Compound	Symmetry	System	Theory	Result
chalcopyrite TlAgSe2	-	biaxially strained by -2.25% in the (100) plane, cell otherwise fixed	PET-OMAD-S (machine-learned potential)	lowest zone-centre optic mode frequency (negative when imaginary) 19.50 1/cm
Sn2Cu2Ca	No. 12	-	AM05	lowest zone-centre optic mode frequency (negative when imaginary) 98.24 1/cm
MnRb2Cl5Br	No. 107	-	PBEsol	modulus of rigidity (Hill average) 7.48 GPa; VRH-averaged elastic modulus E 18.94 GPa; elastic constant C11 24.62 GPa; elastic constant C12 6.35 GPa; elastic constant C13 9.85 GPa; elastic constant C33 20.00 GPa
Al3Cu2CoCa3Sr3	No. 8	at p = 2 GPa	rVV10	average DOS within approximately ±0.4 eV of the Fermi level 0.892 states/eV per atom